Simulation summary

low-density a-InGaZnO4 (ρ = 4.75 g/cm³), O atom (bonded to 2 In and 1 Zn; 3.94 Å from the defect) at interstitial H (charge -1; as H on metal; nearest metals Ga at 1.7 Å, Zn at 1.7 Å, Zn at 3.4 Å, In at 3.6 Å and Zn at 3.6 Å)
functional: HSE06 on r2SCAN geometries
remark: such values missed their lab check; a learned potential made the glass; usually not the lowest form at this charge
C_Q(¹⁷O): 4.98 MHz